Formula	Space group	Theory	Formation energy [eV/atom]
Rb2SiSeS2	C2/m	r²SCAN+rVV10	-1.25
La2YPt2	P4/mbm	GGA-PBE	-0.97
BeGaAlTe4	I-4	r²SCAN+rVV10	-0.46
NaCoFeO3	Cc	r²SCAN	-1.55